{"compound": "the second transition state in the aqueous cleavage of the Ga-Sb bond of Ga(OH)2(H2O)-SbH2 (a cluster model of GaSb) by H3PO4", "system": "3 further explicit waters, etchant at 1 mol/L, a path on which the metal first binds the new group; at this point: 2 H transfers", "method": "B3LYP-D4/C-PCM", "r(Ga–Sb_leaving) [Å]": 2.616, "imaginary-mode frequency νi (magnitude) [cm-1]": 846}
{"compound": "the first intermediate in the aqueous oxidation of the Ga-Sb bond of GaCl2(H2O)-SbH2 (a cluster model of GaSb) by Br2", "system": "3 further explicit waters, etchant at 1 mol/L, multistep oxidation; at this point: with the bond whole and no new group other than water on the metal after the oxidant has split", "method": "B3LYP-D4/C-PCM", "r(Ga–Sb_leaving) [Å]": 2.689}
{"compound": "the third transition state in the aqueous cleavage of the Ga-Sb bond of GaCl2(H2O)-SbH2 (a cluster model of GaSb) by HCl", "system": "3 further explicit waters, etchant at 1 mol/L, its parts already together, a path on which the metal first binds the new group; at this point: Ga-Sb breaks", "method": "B3LYP-D4/C-PCM", "r(Ga–Sb_leaving) [Å]": 3.002, "imaginary-mode frequency νi (magnitude) [cm-1]": 62}
{"compound": "the first transition state in the aqueous cleavage of the Ga-Sb bond of Ga(OH)2(H2O)-SbH2 (a cluster model of GaSb) by water", "system": "3 further explicit waters, in pure water, hydrolysis; at this point: H transfer", "method": "B3LYP-D4/C-PCM", "r(Ga–Sb_leaving) [Å]": 2.644, "imaginary-mode frequency νi (magnitude) [cm-1]": 921}
{"compound": "GaCl2(H2O)–SbH2 in an aqueous environment", "system": "before any attack on the bond shown by the dash", "method": "B3LYP-D4/C-PCM", "r(Ga–Sb_leaving) [Å]": 2.623}
{"compound": "intermediate in the aqueous cleavage of the Ga-Sb bond of Ga(OH)2(H2O)-SbH2 (a cluster model of GaSb) by water", "system": "3 further explicit waters, in pure water, hydrolysis; at this point: with the bond whole and no new group other than water on the metal", "method": "B3LYP-D4/C-PCM", "r(Ga–Sb_leaving) [Å]": 2.710}
{"compound": "first transition state of Ga-Sb bond breaking in the wet etching of GaSb by aqueous OH⁻ (cluster model Ga(OH)2(H2O)-SbH2)", "system": "3 further explicit waters, etchant at 1 mol/L, hydrolysis; at this point: Ga-O forms and Ga-Sb breaks", "method": "B3LYP-D4/C-PCM", "r(Ga–Sb_leaving) [Å]": 3.448, "imaginary-mode frequency νi (magnitude) [cm-1]": 79, "length of the partially formed Ga-O bond [Å]": 1.996, "angle between the forming bond and the leaving-group bond [deg]": 78}
{"compound": "second reaction intermediate (IM2) in the aqueous-phase Ga–Sb scission of the GaSb model cluster Ga(OH)2(H2O)-SbH2 by HF", "system": "3 further explicit waters, etchant at 1 mol/L, a path on which the metal first binds the new group; at this point: with the bond broken and a new group other than water on the metal", "method": "B3LYP-D4/C-PCM", "r(Ga–Sb_leaving) [Å]": 4.223, "gallium–fluorine distance in the new bond [Å]": 1.800, "angle between the newly formed bond and the leaving-group bond [deg]": 88}